DFT results

According to DFT-PBEsol, orthorhombic NbMoO5 (No. 38) (-1% isotropic strain within the (010) plane) has a length of lattice vector a of 3.758 Å, a lattice parameter b of 3.856 Å, a lattice parameter c of 12.73 Å, a calculated density of 4.840 g/cc, an average nearest-neighbor distance of 1.889 Å and a min. O–1NN distance of 1.817 Å.